Relaxed structures from a DFT study of these cases:
- C on O's site with added H near the interface of amorphous Al2O3 on bixbyite In2O3(001)
- C on O's site near the interface of amorphous Al2O3 on bixbyite In2O3(001)

They can include metastable forms and reference structures, such as a clean host or a free molecule. Learned potentials proposed many of the starting structures, and made any amorphous part.

A periodic cell (Al44CHIn48O137, charge +2, net moment 1 μB), relaxed in r2SCAN:
231
Lattice="10.1571 0 0 0 10.1571 0 0 0 26.5713" pbc="T T T"
O 6.596 4.028 0.102
O 1.99 4.516 0.224
O 3.896 9.427 0.309
In 0.091 5.006 0.885
In 2.687 7.727 0.861
In 0.233 9.777 1.015
In 7.923 2.682 1.08
In 5.303 5.388 1.133
In 7.585 7.725 1.069
In 5.3 0.553 1.197
In 2.751 2.784 1.178
O 9.352 1.207 2.046
O 1.196 6.375 2.096
O 6.317 9.084 2.08
O 4.244 4.017 2.256
O 4.003 6.774 2.27
O 8.856 4.138 2.413
O 6.776 6.306 2.446
O 9.075 8.615 2.418
O 1.738 9.112 2.381
O 3.708 1.306 2.534
O 6.547 1.727 2.579
O 1.552 3.504 2.779
In 7.83 0.086 3.228
In 2.682 5.239 3.24
In 10.026 2.652 3.572
In 0.49 7.711 3.569
In 5.516 7.758 3.566
In 4.995 2.648 3.718
In 2.699 0.102 3.926
In 7.861 5.239 3.925
O 8.748 1.268 4.752
O 6.529 3.711 4.751
O 9.123 6.798 4.774
O 4.031 8.702 4.75
O 6.807 9.2 4.808
O 1.332 1.605 4.91
O 1.765 6.303 4.85
O 3.76 4.161 4.979
O 6.343 6.494 5.141
O 9.308 4.016 5.196
O 1.258 9.05 5.159
O 4.13 1.356 5.266
In 0.006 0.346 6.021
In 2.633 2.765 6.016
In 7.897 2.715 6.115
In 5.341 4.996 6.114
In 0.16 5.593 6.178
In 2.698 7.724 6.153
In 7.737 7.769 6.157
In 5.255 9.969 6.163
O 6.574 1.321 7.056
O 1.391 4.077 7.233
O 9.142 9.08 7.16
O 4.068 6.249 7.28
O 6.821 4.174 7.457
O 8.712 6.344 7.535
O 3.565 9.151 7.536
O 9.371 1.679 7.552
O 1.271 6.895 7.596
O 6.361 8.742 7.596
O 2.838 1.879 7.984
In 7.786 0.123 8.39
In 5.887 2.684 8.627
In 2.469 5.469 8.571
C 3.773 2.512 8.837
In 0.478 2.804 8.808
In 4.85 7.794 8.769
In 9.879 7.774 8.779
In 2.581 0.015 9.138
H 3.398 3.515 9.084
In 7.737 5.299 9.107
O 6.768 1.25 9.921
O 9.043 3.679 9.856
O 6.375 6.841 9.867
O 1.277 8.694 9.93
O 8.689 9.203 9.944
O 3.594 6.459 10.017
O 3.793 1.785 10.052
O 1.603 4.202 10.072
O 1.164 1.335 10.248
O 6.359 4.077 10.273
O 4.065 9.213 10.334
O 9.144 6.453 10.354
In 7.758 2.735 11.31
In 5.22 5.593 11.32
In 7.679 7.8 11.337
In 0.054 10.002 11.334
In 5.181 0.541 11.378
In 0.045 4.936 11.398
In 2.666 7.862 11.404
In 2.501 2.668 11.524
O 4.05 4.044 12.167
O 6.252 9.145 12.263
O 9.144 1.397 12.386
O 1.197 6.468 12.387
O 6.371 1.843 12.614
O 6.765 6.36 12.638
O 8.688 4.133 12.686
O 4.013 6.887 12.72
O 9.057 8.779 12.671
O 1.643 9.258 12.672
O 1.262 3.696 12.844
O 3.587 1.315 12.852
In 2.693 5.31 13.437
In 7.637 0.153 13.468
In 4.896 2.781 13.874
In 0.37 7.77 13.859
In 9.911 2.744 14.011
In 5.476 7.753 13.996
In 7.84 5.34 14.219
In 2.515 0.101 14.337
O 3.811 4.286 14.834
O 8.896 7.008 14.919
O 6.951 8.976 14.902
O 4.125 9.08 15.021
O 1.036 1.465 15.129
O 6.692 3.594 15.092
O 8.651 1.159 15.207
O 5.785 1.266 15.161
O 6.064 6.154 15.296
O 2.116 6.335 15.266
O 9.325 4.209 15.404
O 1.078 8.965 15.45
Al 7.219 2.027 15.805
Al 7.985 8.116 15.973
Al 4.752 0.197 16.082
Al 10.124 0.213 16.139
O 3.321 1.218 16.289
Al 6.01 4.739 16.298
Al 3.079 4.969 16.323
O 1.611 3.931 16.466
Al 1.72 7.338 16.711
Al 1.894 2.147 16.792
Al 0.057 4.807 16.797
O 9.112 9.098 16.944
O 4.616 4.09 17.161
O 0.165 6.539 17.262
O 7.469 4.884 17.395
O 7.036 7.629 17.358
O 5.633 9.981 17.523
O 0.597 1.127 17.573
O 7.303 2.107 17.555
O 3.017 6.239 17.617
O 1.438 8.581 17.999
Al 8.015 3.491 18.45
O 9.781 3.983 18.405
Al 7.471 6.318 18.407
Al 9.84 8.141 18.36
O 2.41 2.826 18.536
Al 5.863 8.423 18.491
Al 4.137 3.228 18.619
Al 6.514 0.868 18.714
O 4.176 8.216 18.948
O 5.95 6.51 19.245
Al 0.723 0.724 19.312
Al 3.778 6.416 19.318
Al 2.576 8.77 19.314
O 4.988 1.82 19.377
O 8.779 6.973 19.437
Al 1.091 3.599 19.501
O 6.82 9.43 19.574
O 9.731 9.524 19.638
O 6.891 3.934 19.709
O 4.198 4.589 19.718
O 2.422 0.293 19.788
O 7.698 1.47 20.011
O 2.18 7.262 20.123
O 0.273 2.19 20.235
Al 5.898 5.292 20.608
O 1.819 4.726 20.657
Al 8.211 9.877 20.66
Al 3.936 1.015 20.774
Al 6.504 2.575 20.918
O 4.373 6.348 21.203
Al 8.504 6.831 21.246
O 3.102 2.439 21.536
Al 3.633 4.232 21.511
Al 1.548 6.321 21.456
O 5.56 1.214 21.724
Al 9.333 2.296 21.674
O 7.255 5.726 21.694
O 5.446 3.933 21.786
O 7.853 8.414 21.789
O 3.737 9.483 21.762
O 9.144 0.555 22.04
O 9.998 6.171 21.965
O 7.8 2.999 22.076
Al 4 7.729 22.213
O 0.238 3.392 22.621
O 2.361 7.297 22.755
O 1.481 0.936 22.941
Al 1.927 2.804 22.937
Al 6.912 4.239 23.062
O 2.835 4.468 23.104
Al 2.929 10.138 23.181
Al 6.921 8.314 23.336
Al 0.003 0.042 23.385
Al 9.95 4.981 23.376
Al 5.718 1.182 23.469
O 5.205 7.763 23.522
O 0.117 8.529 23.909
O 6.887 10.025 23.981
O 4.095 0.907 24.112
O 6.17 2.726 24.146
O 8.414 4.692 24.119
O 6.088 5.383 24.143
O 7.94 7.372 24.396
O 0.883 5.823 24.523
Al 1.75 7.633 24.471
O 2.51 9.286 24.614
O 1.758 2.986 24.716
O 9.507 1.004 24.784
Al 4.858 6.397 24.883
Al 2.446 4.767 25.035
Al 7.479 5.786 25.219
Al 9.443 7.764 25.344
Al 7.927 0.338 25.357
O 3.149 6.778 25.353
Al 0.494 2.163 25.592
Al 5.355 3.24 25.607
O 4.234 4.616 25.606
Al 3.23 0.422 25.721
O 6.06 6.764 26.259
O 0.877 8.023 26.288
O 8.612 9.126 26.28
O 4.261 1.972 26.424
O 6.958 1.178 26.495
O 9.625 3.193 26.52
O 8.802 6.327 26.477
O 1.61 1.079 26.558

A periodic cell (Al44CHIn48O137, charge +1, net moment 2 μB), relaxed in r2SCAN:
231
Lattice="10.1571 0 0 0 10.1571 0 0 0 26.5713" pbc="T T T"
O 6.54 4.003 0.136
O 1.954 4.533 0.209
O 3.86 9.42 0.328
In 2.643 7.717 0.892
In 0.073 4.954 0.995
In 0.189 9.788 1.05
In 7.865 2.664 1.118
In 7.568 7.712 1.12
In 5.261 0.535 1.237
In 2.696 2.797 1.184
In 5.274 5.386 1.166
O 9.283 1.202 2.083
O 1.159 6.404 2.119
O 6.287 9.068 2.124
O 4.183 4.011 2.254
O 3.969 6.763 2.291
O 1.696 9.112 2.388
O 3.644 1.317 2.53
O 8.741 4.126 2.463
O 6.735 6.293 2.493
O 9.042 8.621 2.455
O 6.486 1.709 2.624
O 1.379 3.599 2.673
In 7.8 0.086 3.308
In 2.627 5.236 3.272
In 9.932 2.658 3.618
In 0.454 7.73 3.621
In 5.489 7.724 3.627
In 4.909 2.645 3.744
In 2.647 0.097 3.928
In 7.767 5.208 4.017
O 1.277 1.628 4.741
O 3.992 8.703 4.737
O 6.419 3.665 4.83
O 9.076 6.791 4.788
O 6.76 9.171 4.848
O 8.707 1.25 4.855
O 3.643 4.128 4.937
O 1.717 6.329 4.866
O 9.196 4.011 5.245
O 6.295 6.424 5.222
O 1.23 9.079 5.189
O 4.049 1.323 5.268
In 2.527 2.681 6.032
In 0.112 0.455 6.19
In 7.767 2.678 6.208
In 5.223 4.899 6.226
In 0.124 5.585 6.191
In 2.663 7.767 6.181
In 7.728 7.764 6.194
In 5.21 9.961 6.194
O 6.331 1.35 7.193
O 1.276 4.053 7.178
O 4.079 6.407 7.204
O 9.161 9.098 7.168
O 1.693 1.272 7.533
O 8.72 6.352 7.547
O 3.63 9.182 7.532
O 9.104 1.72 7.629
O 6.779 4.126 7.565
O 1.304 6.841 7.624
O 6.398 8.743 7.618
C 3.896 3.521 7.858
H 3.252 2.709 8.21
In 7.758 0.14 8.4
In 2.597 5.367 8.474
In 0.486 2.693 8.751
In 4.869 7.802 8.763
In 9.933 7.795 8.768
In 5.729 2.675 8.862
In 2.672 0.15 9.085
In 7.783 5.263 9.107
O 6.421 6.834 9.848
O 4.061 1.736 9.939
O 9.134 3.67 9.871
O 1.334 8.759 9.884
O 8.732 9.213 9.942
O 6.862 1.266 9.977
O 1.711 4.137 9.969
O 3.632 6.425 9.982
O 1.282 1.371 10.331
O 9.205 6.441 10.334
O 4.096 9.18 10.314
O 6.426 4.081 10.351
In 7.841 2.725 11.328
In 0.154 4.898 11.322
In 5.268 5.63 11.305
In 7.742 7.8 11.306
In 2.695 7.857 11.329
In 0.137 10.008 11.313
In 5.205 0.533 11.364
In 2.694 2.693 11.356
O 4.147 4.059 12.165
O 6.3 9.143 12.244
O 1.249 6.454 12.344
O 9.222 1.389 12.392
O 6.442 1.831 12.636
O 6.822 6.378 12.627
O 8.787 4.144 12.672
O 4.046 6.901 12.696
O 9.116 8.779 12.652
O 1.697 9.225 12.667
O 3.636 1.333 12.847
O 1.38 3.669 12.755
In 7.699 0.15 13.443
In 2.744 5.299 13.399
In 0.424 7.756 13.828
In 4.946 2.781 13.855
In 10.016 2.765 13.96
In 5.519 7.77 13.96
In 7.896 5.338 14.19
In 2.557 0.109 14.3
O 3.873 4.314 14.826
O 8.942 7.01 14.905
O 6.99 8.988 14.885
O 4.164 9.095 15.008
O 1.082 1.464 15.117
O 6.74 3.605 15.078
O 8.695 1.155 15.202
O 5.813 1.291 15.184
O 2.13 6.332 15.242
O 6.119 6.175 15.277
O 9.377 4.198 15.385
O 1.116 8.958 15.441
Al 7.27 2.034 15.791
Al 8.01 8.109 15.953
Al 4.779 0.211 16.077
Al 10.149 0.213 16.117
O 3.35 1.222 16.308
Al 6.028 4.75 16.262
Al 3.106 4.986 16.302
O 1.65 3.933 16.457
Al 1.732 7.36 16.678
Al 1.92 2.145 16.783
Al 0.092 4.81 16.78
O 9.138 9.092 16.929
O 4.645 4.105 17.157
O 0.191 6.541 17.254
O 7.482 4.893 17.382
O 7.054 7.642 17.35
O 5.65 9.989 17.525
O 0.616 1.128 17.56
O 7.338 2.109 17.552
O 3.041 6.258 17.596
O 1.451 8.587 17.992
Al 9.855 8.139 18.348
Al 8.028 3.509 18.436
O 9.8 3.99 18.392
Al 7.477 6.326 18.394
O 2.426 2.829 18.536
Al 5.876 8.432 18.482
Al 4.153 3.237 18.606
Al 6.535 0.877 18.709
O 4.19 8.225 18.949
O 5.96 6.514 19.238
Al 0.731 0.723 19.297
Al 3.789 6.424 19.307
Al 2.585 8.772 19.307
O 5.006 1.834 19.382
O 8.785 6.974 19.429
Al 1.099 3.597 19.493
O 6.834 9.434 19.571
O 9.738 9.524 19.632
O 6.906 3.936 19.707
O 4.205 4.596 19.713
O 2.429 0.295 19.784
O 7.705 1.47 20.026
O 2.186 7.263 20.114
O 0.273 2.188 20.221
O 1.823 4.73 20.646
Al 5.9 5.296 20.606
Al 8.219 9.874 20.662
Al 3.936 1.019 20.776
Al 6.497 2.577 20.916
O 4.378 6.36 21.198
Al 8.501 6.833 21.239
O 3.092 2.438 21.537
Al 3.624 4.229 21.506
Al 1.55 6.324 21.451
O 5.553 1.218 21.732
Al 9.315 2.295 21.654
O 7.254 5.728 21.694
O 5.44 3.938 21.784
O 7.851 8.412 21.794
O 3.731 9.49 21.77
O 9.143 0.555 22.041
O 9.996 6.176 21.952
O 7.785 2.995 22.087
Al 3.998 7.733 22.219
O 0.22 3.401 22.594
O 2.354 7.307 22.751
Al 1.904 2.809 22.935
O 1.467 0.942 22.951
Al 6.901 4.233 23.079
O 2.816 4.468 23.094
Al 2.918 10.146 23.188
Al 6.918 8.309 23.345
Al 10.143 0.051 23.403
Al 9.938 4.987 23.369
Al 5.707 1.183 23.479
O 5.2 7.76 23.528
O 0.097 8.538 23.925
O 6.877 10.023 23.989
O 4.083 0.911 24.122
O 8.409 4.693 24.127
O 6.151 2.728 24.161
O 6.087 5.388 24.154
O 7.933 7.375 24.415
O 0.87 5.841 24.502
Al 1.734 7.639 24.474
O 2.496 9.291 24.617
O 1.702 3.004 24.71
O 9.473 1.012 24.795
Al 4.842 6.381 24.901
Al 2.415 4.783 25.035
Al 7.476 5.793 25.237
Al 7.901 0.331 25.382
O 3.133 6.779 25.351
Al 9.433 7.761 25.376
Al 0.453 2.177 25.609
Al 5.316 3.226 25.625
O 4.206 4.61 25.586
Al 3.205 0.422 25.739
O 6.043 6.748 26.28
O 0.864 8.034 26.296
O 8.592 9.123 26.307
O 4.219 1.964 26.437
O 6.913 1.16 26.514
O 8.787 6.321 26.511
O 1.571 1.085 26.564
O 9.581 3.18 26.564

A periodic cell (Al44CHIn48O137, charge +1), relaxed in r2SCAN:
231
Lattice="10.1571 0 0 0 10.1571 0 0 0 26.5713" pbc="T T T"
O 6.575 3.993 0.149
O 1.997 4.528 0.203
O 3.896 9.414 0.33
In 2.678 7.713 0.911
In 0.122 4.952 0.989
In 0.24 9.785 1.047
In 7.919 2.663 1.134
In 7.609 7.712 1.101
In 5.293 0.541 1.243
In 2.751 2.798 1.179
In 5.309 5.373 1.172
O 9.354 1.206 2.081
O 1.217 6.392 2.131
O 6.332 9.07 2.096
O 4.223 4.011 2.296
O 4.01 6.75 2.295
O 9.086 8.614 2.44
O 1.744 9.127 2.401
O 3.676 1.314 2.539
O 8.825 4.116 2.451
O 6.783 6.294 2.467
O 6.521 1.703 2.633
O 1.444 3.593 2.656
In 7.853 0.088 3.279
In 2.678 5.198 3.322
In 10.063 2.644 3.648
In 0.504 7.731 3.611
In 5.521 7.743 3.585
In 4.923 2.622 3.783
In 2.663 0.144 3.979
In 7.843 5.219 3.964
O 4.019 8.668 4.741
O 8.798 1.242 4.81
O 6.484 3.689 4.756
O 9.129 6.788 4.782
O 6.812 9.171 4.812
O 1.408 1.711 4.888
O 1.757 6.302 4.877
O 3.697 4.062 5.062
O 9.253 4.018 5.204
O 6.345 6.472 5.167
O 1.252 9.075 5.179
O 4.115 1.271 5.289
In 7.839 2.681 6.108
In 5.298 4.966 6.118
In 0.135 0.465 6.174
In 0.15 5.565 6.196
In 2.681 7.738 6.168
In 7.771 7.775 6.16
In 5.252 9.909 6.167
In 2.757 2.597 6.424
O 6.472 1.293 7.045
O 9.164 9.113 7.158
O 1.26 4.078 7.266
O 4.055 6.244 7.266
O 6.839 4.215 7.441
O 8.727 6.37 7.545
O 3.619 9.127 7.531
O 1.546 1.161 7.602
O 9.062 1.762 7.636
O 1.284 6.9 7.61
O 6.387 8.702 7.6
In 7.757 0.132 8.363
C 3.846 2.858 8.476
In 2.456 5.391 8.529
In 5.926 2.704 8.629
In 4.832 7.786 8.748
In 0.435 2.699 8.775
In 9.89 7.808 8.764
H 3.805 3.854 8.957
In 2.531 0.079 9.06
In 7.76 5.302 9.094
O 3.614 1.904 9.603
O 6.723 1.248 9.929
O 9.061 3.68 9.875
O 6.366 6.849 9.857
O 1.265 8.726 9.931
O 8.67 9.226 9.943
O 3.572 6.465 9.986
O 1.591 4.193 10.051
O 6.407 4.101 10.299
O 9.149 6.469 10.346
O 4.025 9.272 10.306
O 1.134 1.37 10.386
In 5.169 0.547 11.334
In 7.77 2.743 11.309
In 5.221 5.609 11.284
In 7.68 7.811 11.312
In 0.049 10.008 11.34
In 2.544 2.699 11.371
In 0.062 4.924 11.36
In 2.656 7.876 11.356
O 4.072 4.043 12.124
O 6.24 9.152 12.246
O 9.114 1.395 12.411
O 1.195 6.466 12.368
O 6.363 1.847 12.594
O 6.765 6.374 12.628
O 8.713 4.143 12.685
O 4.004 6.891 12.69
O 9.05 8.78 12.671
O 1.641 9.237 12.678
O 3.593 1.329 12.759
O 1.306 3.679 12.808
In 2.691 5.297 13.396
In 7.622 0.159 13.458
In 4.894 2.784 13.829
In 0.376 7.768 13.839
In 9.944 2.755 13.975
In 5.478 7.753 13.958
In 7.849 5.343 14.199
In 2.524 0.112 14.292
O 3.827 4.294 14.806
O 8.903 7.007 14.913
O 6.944 8.975 14.893
O 4.133 9.099 14.985
O 5.797 1.277 15.14
O 1.048 1.46 15.109
O 6.701 3.601 15.075
O 8.661 1.152 15.212
O 2.126 6.329 15.249
O 6.07 6.165 15.285
O 9.334 4.199 15.396
O 1.091 8.957 15.444
Al 7.234 2.037 15.788
Al 7.983 8.115 15.957
Al 4.764 0.204 16.056
Al 10.129 0.21 16.12
O 3.335 1.229 16.267
Al 6.011 4.743 16.275
Al 3.086 4.978 16.295
O 1.625 3.93 16.451
Al 1.722 7.348 16.686
Al 1.903 2.145 16.772
Al 0.069 4.806 16.78
O 9.117 9.092 16.93
O 4.62 4.091 17.145
O 0.175 6.537 17.25
O 7.467 4.889 17.384
O 7.038 7.635 17.35
O 7.303 2.114 17.545
O 5.634 9.989 17.509
O 0.609 1.123 17.557
O 3.028 6.244 17.6
O 1.442 8.579 17.993
Al 9.844 8.139 18.346
Al 8.017 3.499 18.436
O 9.787 3.984 18.392
Al 7.47 6.322 18.397
O 2.415 2.824 18.524
Al 5.865 8.431 18.477
Al 4.141 3.231 18.605
Al 6.516 0.875 18.704
O 4.18 8.219 18.938
O 5.951 6.511 19.238
Al 0.729 0.722 19.297
Al 3.786 6.417 19.308
Al 2.578 8.766 19.308
O 4.992 1.822 19.373
O 8.781 6.974 19.427
Al 1.095 3.598 19.49
O 6.822 9.434 19.564
O 9.732 9.525 19.626
O 6.9 3.935 19.705
O 4.205 4.588 19.711
O 2.426 0.289 19.783
O 7.7 1.469 20.007
O 2.187 7.257 20.113
O 0.275 2.187 20.22
O 1.825 4.726 20.642
Al 5.905 5.296 20.608
Al 8.216 9.878 20.656
Al 3.943 1.012 20.776
Al 6.51 2.578 20.917
O 4.381 6.354 21.197
Al 8.512 6.833 21.24
O 3.105 2.435 21.532
Al 3.636 4.225 21.503
Al 1.562 6.319 21.456
O 5.568 1.218 21.728
Al 9.338 2.296 21.666
O 7.265 5.727 21.688
O 5.452 3.935 21.784
O 7.859 8.415 21.787
O 3.747 9.487 21.766
O 9.154 0.554 22.035
O 10.008 6.174 21.953
O 7.805 2.997 22.076
Al 4.015 7.729 22.222
O 0.243 3.398 22.6
O 2.371 7.305 22.75
O 1.486 0.936 22.945
Al 1.927 2.805 22.937
Al 6.923 4.232 23.076
O 2.833 4.469 23.088
Al 2.938 10.142 23.189
Al 6.937 8.313 23.348
Al 0.004 0.047 23.396
Al 9.962 4.986 23.373
Al 5.728 1.181 23.477
O 5.223 7.759 23.524
O 0.128 8.537 23.923
O 6.9 10.026 23.991
O 4.104 0.911 24.118
O 8.43 4.691 24.12
O 6.114 5.388 24.149
O 6.181 2.725 24.157
O 7.961 7.377 24.408
O 0.896 5.838 24.502
Al 1.765 7.633 24.48
O 2.531 9.281 24.616
O 1.739 2.998 24.708
O 9.502 1.013 24.786
Al 4.872 6.374 24.904
Al 2.451 4.781 25.033
Al 7.505 5.795 25.231
O 3.162 6.763 25.344
Al 7.932 0.336 25.383
Al 9.466 7.76 25.371
Al 0.488 2.172 25.606
Al 5.36 3.218 25.631
O 4.245 4.598 25.587
Al 3.238 0.411 25.74
O 6.075 6.739 26.276
O 0.901 8.027 26.295
O 8.629 9.125 26.297
O 4.26 1.957 26.438
O 6.954 1.168 26.52
O 9.617 3.183 26.549
O 8.825 6.319 26.497
O 1.611 1.079 26.554

A periodic cell (Al44CHIn48O137, charge +2, net moment 1 μB), relaxed in r2SCAN:
231
Lattice="10.1571 0 0 0 10.1571 0 0 0 26.5713" pbc="T T T"
O 1.582 1.077 0.002
O 6.545 3.991 0.146
O 1.974 4.526 0.225
O 3.87 9.417 0.331
In 2.66 7.708 0.879
In 0.082 4.971 0.951
In 0.204 9.772 1.04
In 7.88 2.661 1.106
In 7.575 7.71 1.1
In 5.272 0.537 1.23
In 2.713 2.783 1.194
In 5.279 5.37 1.161
O 9.295 1.192 2.067
O 1.17 6.384 2.121
O 6.301 9.069 2.111
O 4.199 4.008 2.298
O 3.981 6.755 2.288
O 8.784 4.122 2.442
O 1.71 9.092 2.388
O 3.664 1.295 2.546
O 6.753 6.289 2.474
O 9.053 8.607 2.454
O 6.5 1.706 2.629
O 1.435 3.566 2.711
In 7.813 0.078 3.28
In 2.643 5.222 3.267
In 9.955 2.641 3.583
In 0.473 7.712 3.612
In 5.5 7.735 3.591
In 4.918 2.617 3.76
In 2.662 0.055 3.929
In 7.83 5.225 3.972
O 1.266 1.567 4.709
O 8.72 1.237 4.836
O 6.458 3.684 4.784
O 9.118 6.779 4.803
O 4.005 8.658 4.758
O 6.775 9.189 4.842
O 1.746 6.281 4.872
O 3.676 4.079 5.046
O 9.237 4.001 5.231
O 6.35 6.471 5.169
O 1.244 9.029 5.205
O 4.035 1.297 5.29
In 2.458 2.641 6.012
In 7.8 2.674 6.144
In 5.295 4.971 6.113
In 0.09 0.416 6.157
In 0.163 5.558 6.214
In 2.67 7.693 6.197
In 7.759 7.779 6.169
In 5.213 9.942 6.177
O 6.356 1.368 7.162
O 1.308 4.003 7.201
O 4.117 6.292 7.241
O 9.163 9.089 7.184
O 1.61 1.238 7.503
H 3.906 2.515 7.54
O 6.79 4.213 7.492
O 8.737 6.36 7.545
O 3.615 9.13 7.53
O 9.055 1.723 7.644
O 6.387 8.741 7.605
O 1.352 6.76 7.668
In 7.737 0.123 8.4
C 3.807 3.077 8.501
In 2.693 5.203 8.53
In 0.445 2.698 8.757
In 5.972 2.772 8.784
In 4.854 7.806 8.755
In 9.954 7.771 8.758
In 2.55 0.108 9.004
In 7.784 5.325 9.113
O 3.653 2.123 9.482
O 9.065 3.665 9.861
O 6.403 6.871 9.861
O 1.305 8.751 9.892
O 8.714 9.23 9.946
O 6.71 1.244 9.992
O 1.596 4.168 10.039
O 3.622 6.486 9.987
O 1.253 1.366 10.335
O 9.183 6.469 10.347
O 4.044 9.364 10.286
O 6.443 4.122 10.361
In 5.244 5.655 11.311
In 7.735 7.811 11.326
In 2.682 7.895 11.336
In 0.107 10.016 11.326
In 5.213 0.509 11.444
In 2.571 2.74 11.402
In 7.823 2.746 11.362
In 0.1 4.936 11.358
O 4.105 4.067 12.131
O 6.297 9.13 12.278
O 9.191 1.403 12.399
O 1.231 6.488 12.351
O 6.421 1.843 12.643
O 6.802 6.38 12.636
O 3.626 1.357 12.746
O 8.756 4.16 12.692
O 4.032 6.93 12.693
O 9.106 8.79 12.668
O 1.686 9.255 12.665
O 1.333 3.708 12.817
In 2.72 5.335 13.408
In 7.701 0.149 13.48
In 4.928 2.809 13.855
In 0.417 7.767 13.854
In 9.981 2.78 14
In 5.508 7.765 13.987
In 7.873 5.355 14.216
In 2.536 0.124 14.308
O 3.838 4.314 14.809
O 8.924 7.026 14.911
O 6.974 8.993 14.91
O 4.156 9.122 14.977
O 1.066 1.475 15.114
O 6.718 3.617 15.082
O 8.68 1.172 15.21
O 5.799 1.3 15.163
O 2.127 6.354 15.247
O 6.088 6.172 15.292
O 9.348 4.215 15.406
O 1.104 8.982 15.441
Al 7.246 2.047 15.797
Al 8.007 8.122 15.974
Al 4.773 0.219 16.07
Al 10.146 0.22 16.132
O 3.338 1.235 16.271
Al 6.029 4.755 16.293
Al 3.097 4.982 16.306
O 1.633 3.941 16.452
Al 1.732 7.348 16.707
Al 1.914 2.158 16.79
Al 0.076 4.813 16.8
O 9.134 9.104 16.941
O 4.629 4.1 17.148
O 0.181 6.545 17.259
O 7.482 4.895 17.396
O 7.051 7.64 17.359
O 5.64 9.992 17.518
O 0.616 1.136 17.565
O 7.316 2.119 17.551
O 3.032 6.251 17.602
O 1.449 8.59 17.996
O 9.795 3.989 18.404
Al 7.478 6.328 18.411
Al 9.851 8.148 18.362
O 2.422 2.838 18.531
Al 8.025 3.5 18.454
Al 5.87 8.433 18.488
Al 4.15 3.243 18.614
Al 6.521 0.881 18.711
O 4.183 8.225 18.944
O 5.956 6.52 19.244
Al 0.73 0.73 19.307
Al 3.785 6.426 19.318
Al 2.583 8.777 19.315
O 4.996 1.833 19.378
O 8.788 6.981 19.439
Al 1.101 3.602 19.506
O 6.827 9.442 19.569
O 9.736 9.533 19.636
O 6.897 3.944 19.712
O 4.203 4.6 19.717
O 2.429 0.301 19.786
O 7.702 1.481 20.013
O 2.183 7.266 20.116
O 0.276 2.193 20.231
Al 5.9 5.302 20.614
O 1.826 4.733 20.658
Al 8.215 9.883 20.663
Al 3.937 1.022 20.78
Al 6.502 2.583 20.921
O 4.376 6.362 21.203
Al 8.504 6.838 21.25
O 3.095 2.441 21.539
Al 3.628 4.232 21.516
Al 1.548 6.329 21.455
O 5.558 1.221 21.731
Al 9.327 2.301 21.671
O 7.255 5.734 21.7
O 5.443 3.94 21.789
O 7.851 8.42 21.792
O 3.733 9.49 21.771
O 9.143 0.56 22.042
O 9.999 6.178 21.962
O 7.794 3.001 22.086
Al 4.001 7.734 22.224
O 0.233 3.401 22.611
O 2.358 7.303 22.756
Al 1.917 2.807 22.946
O 1.472 0.941 22.953
Al 6.906 4.235 23.079
O 2.831 4.463 23.111
Al 2.922 10.145 23.191
Al 6.918 8.315 23.343
Al 10.148 0.048 23.399
Al 9.945 4.987 23.376
Al 5.711 1.183 23.479
O 5.203 7.762 23.533
O 0.107 8.535 23.922
O 6.88 10.026 23.989
O 4.088 0.911 24.125
O 8.412 4.695 24.128
O 6.158 2.727 24.162
O 6.088 5.386 24.156
O 7.937 7.38 24.409
O 0.878 5.834 24.516
Al 1.743 7.635 24.476
O 2.503 9.287 24.62
O 1.723 2.994 24.724
O 9.484 1.006 24.796
Al 4.851 6.387 24.902
Al 2.429 4.773 25.043
Al 7.48 5.8 25.226
Al 7.909 0.329 25.378
O 3.141 6.777 25.359
Al 9.44 7.762 25.366
Al 0.466 2.166 25.61
Al 5.326 3.223 25.625
O 4.22 4.611 25.608
Al 3.213 0.416 25.74
O 6.054 6.745 26.281
O 0.869 8.027 26.299
O 8.601 9.12 26.303
O 4.229 1.962 26.445
O 6.925 1.156 26.516
O 8.796 6.32 26.498
O 9.597 3.178 26.557
